Calculated properties

MgAg4Sn (F-43m) / HSE06 / νH: 0.302 / speed of sound (longitudinal, polycrystalline): 3.839 km/s / aggregate shear-wave velocity VS: 2.046 km/s / Debye temperature derived from elastic moduli: 251.2 K
HfTi3N4 (Pmmm) / HISS / calculated energy gap: 0.00 eV
In2ScYN4 (I4/mmm, tetragonal), at 8 GPa / LDA / calculated energy gap: 0.40 eV
Hg3BeS2Se2 (Fmm2, orthorhombic), -2% biaxial strain in the (001) plane / SevenNet-0+D3(BJ) (machine-learned potential) / average volume per atom: 23.5 Å3/atom
vanadium ditelluride (P63mc, hexagonal) / r²SCAN+D3(BJ) (remark: without LO-TO splitting) / ω_max(Γ): 267 cm^-1
ZnCuTiMg (F-43m, cubic), at 20 GPa / HSE06 / DOS within ~0.2 eV of EF: 0.374 states/eV per atom / avg. Fermi velocity vF: 5.909 10⁵ m/s
PtNaPO4 (I4/mcm, tetragonal) / r²SCAN (remark: doubtful) / electron effective mass m*: 2.01 m0
wurtzite AlP (P63mc), +1% biaxial strain in the (0001) plane / TASK / calculated energy gap: 2.94 eV; vs experiment: unstrained AlP (zincblende, F-43m): band gap = 2.45 eV (298 K, indirect)